Calculated properties

HSE06 (partly with r²SCAN force constants) + T-matrix and Boltzmann transport gives a substitutional Se impurity at the As site (SeAs) in zincblende gallium arsenide [F-43m] (charge state +1, free-carrier scattering neglected, defect concentration 1 × 10²⁰ cm⁻³) (remark: the same calculation in r2SCAN missed its lab check on dopants that give free carriers; the defect's scattering is probably a little low) an average phonon-defect scattering rate at 0.5 THz due to force-constant changes only of 0.0023 ns⁻¹, an average phonon-defect scattering rate at 1 THz due to force-constant changes only of 0.049 ns⁻¹, an average phonon-defect scattering rate at 1.5 THz due to force-constant changes only of 0.55 ns⁻¹, an average phonon-defect scattering rate at 2 THz due to force-constant changes only of 4.4 ns⁻¹, an average phonon-defect scattering rate at 3 THz due to force-constant changes only of 6.5 ns⁻¹ and an average phonon-defect scattering rate at 4 THz due to force-constant changes only of 4.2 ns⁻¹.
RPBE gives pseudomorphic osmium on a bare TiC (100) surface (remark: the same calculation in r2SCAN+rVV10 missed its lab check on wetting) a layer 1 addition energy per atom, relative to the equilibrium bulk metal (negative: wets) of 1.67 eV, a layer-resolved formation energy per atom, ML 2, relative to unstrained bulk metal of -0.19 eV, a layer-resolved formation energy per atom, ML 3, relative to unstrained bulk metal of 0.95 eV, a difference in surface energy between the 1 ML-covered and clean substrate, film atoms referenced to the bulk metal of 2.87 J/m² and an Eb(1 ML) = (E_slab + N E_atom − EML/slab)/N of 5.92 eV.
a collision-limit estimate on PBE0-D3(BJ) predicts that the gas-phase reaction PdMe2(PMe3)2 → PdMe(PMe3)2 + Me (remark: not checked against measurements) has a log10 of the upper limit to the high-pressure-limit rate constant (s⁻¹) at 200 °C of -5.1, a log10 of the upper limit to the high-pressure-limit rate constant (s⁻¹) at 300 °C of -0.9 and a log10 of the upper limit to the high-pressure-limit rate constant (s⁻¹) at 400 °C of 2.1.
transition-state theory on optB88-vdW//r²SCAN+rVV10 gives the reaction MoO2Cl2 → MoOCl2* + O* on clean TiC(100) (10 Pa gas pressure, 1.21 nm² cell) (remark: r2SCAN+rVV10 missed its lab check on sticking probabilities; a higher saddle may lie on the way; with estimated vibrations) a log10[k(250 °C)/s⁻¹] for the adsorbed precursor state reacting of -3.2.
RPBE gives Sb_Si at the Σ11 (113)[1-10] symmetric tilt grain boundary in CaF2-type CoSi2 (solute concentration at the boundary of 1 atom/0.94 nm²) (remark: not checked against measurements; the fracture surfaces are metastable) a Rice-Wang change in work of separation per solute atom, solute at its most stable site on either fracture surface (negative if embrittling) of -1.92 eV.
r²SCAN + transition-state theory with a kT/h prefactor gives a Si₂O≡Si• centre near the interface of SiO2 on Si0.75Ge0.25(001) pseudomorphically strained to Si (0.7 Å into the Si0.75Ge0.25 from interface 2, total charge -1, reaction: Si-H + H in a bond of the channel → bare Si + H2) (remark: one path at one site in one model; the bonds that change differ from those named; the same calculation in HSE06 missed its lab check) a log10 of the ZPE-corrected forward rate constant in s⁻¹ at 125 °C of 2.4 and a log10 of the ZPE-corrected forward rate constant in s⁻¹ at 400 °C of 6.9.
rev-vdW-DF2//r²SCAN+rVV10 gives the reaction AsH2C(CH3)3(g) → AsHC(CH3)3* + H* (dissociative adsorption) at the two atoms of one dimer (bare Ge and bare Ge) on 2×1-reconstructed Si(001), otherwise H-terminated (in-plane supercell area 2.36 nm²) (remark: not checked against measurements) a precursor-state adsorption energy before reaction (negative = bound) of -1.09 eV and a reaction energy ΔE, separated reactants → product of -1.83 eV.
HSE06 ΔSCF on r²SCAN+rVV10 geometries predicts that a surface O atom (bonded to 3 In, and to Si of the adsorbate; 0.1 Å above the adsorbate-free surface's top heavy atom) beside the adsorbed product of the step SiMe3(NMe2) → SiMe3* + NMe2* on clean (111) facet of bixbyite-structured In2O3 (adsorbed at an areal density of 0.56/nm²) (remark: its lab check passed, but had no case like this; the product may have lower forms) has a BE(O 1s) relative to E_vac of the surface prior to adsorption (single-line experimental calibration) of 536.08 eV and a ΔBE(O 1s) vs. the substrate peak of 1.18 eV.
transition-state theory on r²SCAN+rVV10 (no better than guessing on published processes) gives the initial uptake of bis(ethylcyclopentadienyl)ruthenium after the inhibitor butylphosphonic acid (100 Pa; a full layer wherever it stays) on Ru(0001) (bare) versus SiOCH, represented by methylated amorphous SiO2 with 2.8 Si–CH3 and 1.4 OH per nm² (precursor pressure at the surface 10 Pa) (remark: this method missed its lab check on sticking probabilities; first steps on ideal surfaces, not a film's selectivity; one patch of a glass that a learned potential made; the slab may have a lower form; this approach missed its lab check on selectivity; uptake on Ru(0001) may be too low) a decadic logarithm of the uptake rate ratio r(Ru(0001))/r(SiOCH) at 150 °C of -66.1 and a decadic logarithm of the uptake rate ratio r(Ru(0001))/r(SiOCH) at 250 °C of -53.6.
r²SCAN gives the F-Se pair (F_i–Se_Si) in c-silicon (q = 0, point group C1, approximately Cs) a bond length r(F–Si) at the defect centre (64-site cell, one-point Brillouin-zone sampling) of 1.622 Å and a net integrated spin magnetization of 1 Bohr magnetons.
r²SCAN+rVV10 predicts that the reaction O-H* + Ru(dmpd)2 → O-Ru(dmpd)* + Hdmpd (Ru(dmpd)2 = bis(2,4-dimethylpentadienyl)ruthenium) on amorphous Ta2O5 surface with an OH density of 4.7 nm⁻² (in-plane cell area 1.27 nm²) (remark: one patch of a glass that a learned potential made; the slab has a lower form) has a TS imaginary frequency (lower bound) of 1191 1/cm and a zero-point energy difference between the transition state and the separated reactants of -0.08 eV.
ωB97M-V//r²SCAN+rVV10 gives the reaction [C4H9S]* + Ru(tmm)(CO)3 → [C4H9S]Ru(tmm)(CO)2* + CO (Ru(tmm)(CO)3 = tricarbonyl(trimethylenemethane)ruthenium) at a full inhibitor layer of butanethiol (bound by BuSH + OH* → C4H9S* + H2O; 3.3 per nm²) on amorphous HfO2 surface with an OH density of 6.7 nm⁻² (in-plane cell area 1.19 nm²) (remark: not checked against measurements; one patch of a glass that a learned potential made) an energy of the adsorbed products relative to the separated reactants of -0.04 eV and an overall energy change of reaction from isolated reactants to isolated products of -0.03 eV.
r²SCAN-D4//ωB97X-D3(BJ) predicts that the gas-phase electron-impact dissociative ionization SiH3SiH + e⁻ → SiH3⁺ + SiH + 2e⁻ (remark: not checked against measurements) has a thermodynamic threshold energy at 0 K of 10.82 eV.
DFT-LDA predicts that Ca-doped polar orthorhombic HfO2 (Pca2₁) with Ca on 6.25% of cation sites and charge-compensating vacancies on 3.12% of O sites (film orientation (001), biaxial strain 0%, alloy model: one Hf30Ca2O62 SQS, domain state: single, tensor axes: 1 = long axis, 3 = P direction from the fluorite reference) (remark: not checked against measurements) has a piezoelectric coefficient e33 of -1.24 C m⁻², a piezoelectric coefficient e31 of -0.81 C m⁻², a piezoelectric coefficient e32 of -1.33 C m⁻², a piezoelectric coefficient e15 of -0.10 C m⁻² and a piezoelectric coefficient e24 of 0.60 C m⁻².
DLPNO-CCSD(T)/CBS//B3LYP-D4 plus ωB97M-V/SMD solvation gives the reaction CH3C(O)OOH + SiHF2(OH) → CH3COOH + SiF2(OH)2 in aqueous solution (in pure water, 1 M undissociated molecules, continuum solvation only) (remark: checked against only a few measurements) a free energy of reaction ΔGr (T = 25 °C) of -457.0 kJ mol⁻¹.
r²SCAN predicts that a H interstitial (H_i) in ScAl7N8 [Cm] (ordered alloy) has a Bader charge of the H atom in charge state +1 of 0.40 e and a Bader charge of the H atom in charge state -1 of -0.78 e.
r²SCAN gives interstitial carbon at an asymmetric 86° grain boundary in hexagonal close-packed ruthenium, boundary planes (8 -9 1 5)/(4 -3 -1 -15) (MLFF-screened site, rank 53 out of 84 counting from the most stable, areal solute concentration 0.97 atoms/nm²) a minimum C–Ru separation of 1.95 Å, a C solute Bader net charge of -0.89 e and a V_Voronoi(C solute) of 8.3 Å3.
r²SCAN+rVV10 gives the reaction O-H* + SiH3(NMe2) → O-SiH3* + HNMe2 (first ligand exchange) on (101)-oriented alpha-cristobalite SiO2 with a silanol number of 4.9 OH/nm2 (all single silanols) (A_cell = 1.63 nm²) (remark: this method missed its lab check on barriers) a barrier height ΔE‡ referenced to the adsorbed reactant state of 0.31 eV, a ΔE‡ relative to separated reactants of -0.42 eV, a reverse barrier from the adsorbed products of 0.94 eV and an overall activation energy (maximum energy increase from any state to any later state, including desorption) of 0.78 eV.
PBEsol + non-self-consistent spin-orbit coupling on rescaled r²SCAN geometries predicts that a freestanding 0.8 nm thick membrane with (0001) surface orientation, made of molybdenum phosphide [P-6m2] (5 atomic layers thick, Mo-terminated top and bottom, top side covered with 5.5 ordered F adatoms per nm²) has a N(EF) per atom of the conductor of 1.02 states/(eV atom).
ωB97X-D3(BJ) predicts that gaseous IrCl2(NH2)⁺ (doublet, cation of: amidodichloroiridium) has a ZPE of 0.811 eV, a min. harmonic vib. freq. of 109 1/cm and a highest harmonic frequency of 3582 1/cm.
PBEsol + Boltzmann transport with a constant relaxation time gives LaCuSb2 [P4/nmm] (geometry optimized at the r²SCAN level) (remark: the same calculation in r2SCAN missed its lab check on Hall coefficients for a constant mean free path; without dispersion, so weakly bound layers or chains may lie too far apart; the mean Hall coefficient's sign depends on the scattering that is assumed; so anisotropic that a polycrystal's value can lie far from the mean) an ordinary low-field Hall coefficient RH for B ∥ a at 295 K (negative for electrons) of -3.58 ×10⁻¹⁰ m³/C, an ordinary part of the weak-field Hall coefficient at 295 K for H//c (RH < 0 if electron-like) of 1.08 ×10⁻¹⁰ m³/C and a directional mean of the ordinary Hall coefficient for ωcτ ≪ 1 at 295 K (RH < 0 for electrons) of -2.03 ×10⁻¹⁰ m³/C.
r²SCAN + T-matrix and Boltzmann transport gives a substitutional Ta impurity at the Zn site (TaZn) in indium gallium zinc oxide [R3m] (ordered host, defect charge +3, defect density 1E20/cm³, carrier scattering of phonons omitted, direction-averaged) (remark: this method missed its lab check on dopants that give free carriers; the defect's scattering is probably a little low; the real, disordered material conducts heat much less well) a κ_lat at 300 K with the defect modeled as a pure force-constant perturbation of 18.0 W/m·K.
PBEsol on rescaled r²SCAN geometries (VASP) gives Sb on In's site at the coherent twin boundary on (111) in InP [F-43m] (a rotation twin, charge 0, relative to its site in the bulk) (remark: not checked against measurements) a relative defect energy ΔE at a hexagonal (h) site 1.3 Å from the fault mid-plane towards the anion-polar face of -0.028 eV and a site energy at 2.1 Å from the fault center toward the cation face (cubic stacking) of -0.076 eV.
RPBE on rescaled r²SCAN geometries (VASP) gives Nb_Al at the (111) APB in scandium trialuminide [Pm-3m] (R = 1/2[1-10]) (remark: not checked against measurements) a segregation energy at the site closest to the fault plane (negative = bound) of -0.119 eV and an E_seg at the most stable site near the fault, negative for binding of -1.230 eV.
ωB97X-D3(BJ) gives gaseous GaMe(Me-amd)⁻ (singlet, anion of: (N,N'-dimethylacetamidinato)(methyl)gallium) a Ga–C distance (center to ligand) of 2.083 Å, a Ga–N distance (center to ligand) of 2.215 Å, a smallest ∠(C–Ga–N) of 94 °, a θ_max(C–Ga–N) of 95 ° and a N-Ga-N bond angle of 60 °.
r²SCAN+rVV10 predicts that the reaction Ru(EtCp)2 → C14H17Ru* + H* (by C-H scission; Ru(EtCp)2 = bis(ethylcyclopentadienyl)ruthenium) at a full inhibitor layer of hexanethiol (bound by HexSH → C6H13S* + ½ H2; 6.1 per nm²), less one molecule per cell, on clean Cu(111) surface (in-plane cell area 1.48 nm²) (remark: an unconfirmed saddle; the inhibitors move aside, over an unknown barrier) has a transition-state Bader charge of the reacting Cu atom of 0.20 e, a transition-state Bader charge of the reacting C atom of -0.18 e and a transition-state Bader charge of the reacting H atom of -0.14 e.
In the lab, HfB2 (P6/mmm) shows a formation enthalpy of -335.98 kJ/mol, or -1.1607 eV/atom (AlB2 type, 298 K). PBEsol on r²SCAN geometries predicts that hafnium diboride [P6/mmm] has a formation energy of -1.08 eV atom⁻¹.
transition-state theory on ωB97M-V//r²SCAN+rVV10 predicts that the etch step *Ti + *OH + HF(g) + HF(g) → *Ti-F + HF(g) + H2O(g) (HF turning OH into H2O, with a second HF as the proton's relay) on hydroxylated anatase TiO2 (001) surface, 4.7 terminal OH nm⁻² (1.28 nm² slab cell) (remark: not checked against measurements; the products lie above the transition state) has a log10 of the unimolecular rate constant in s⁻¹ at 25 °C, adsorbed state to transition state of 5.3, a log10 of the unimolecular rate constant in s⁻¹ at 250 °C, adsorbed state to transition state of 8.0 and a log10 of the unimolecular rate constant in s⁻¹ at 600 °C, adsorbed state to transition state of 9.4.
LAK predicts that BaMgSi [P4/nmm] (geometry optimized at the r²SCAN level) (remark: its Fermi surface is small, so slight doping could change this greatly) has a product of bulk resistivity and electron mean free path for current along a, with constant mean free path of 151 ×10⁻¹⁶ Ω m², a resistivity–mean free path product for transport along c, constant-λ approximation of 344 ×10⁻¹⁶ Ω m² and a ρλ product (constant mean free path, from the direction-averaged conductivity) of 185 ×10⁻¹⁶ Ω m².
ωB97M-V/C-PCM//B3LYP-D4 predicts that the Ti(OH)3(OTi(OH)3) → Ti(OH)3(OS(O)2(OH)) step in water (H2SO4 consumed, Ti(OH)4 produced) (in pure water, 1 M undissociated molecules, continuum solvation only) (remark: checked against only a few measurements) has a free energy of reaction ΔGr (T = 25 °C) of -4.3 kJ mol⁻¹.
PBE0-D3(BJ)//ωB97X-D3(BJ) gives the electron-induced heterolytic cleavage RuClBr → RuBr⁺ + Cl⁻ in the gas phase (remark: not checked against measurements) a thermodynamic threshold energy at 0 K of 8.45 eV.
DFT-LDA predicts that P21/c HfO2 with 3.12% of the cations replaced by Al and 3.12% by Ta (stress-free, Hf30AlTaO64 SQS supercell, one configuration) (remark: not checked against measurements) has a ΔE vs. Pca2_1 of -53.0 meV per formula unit.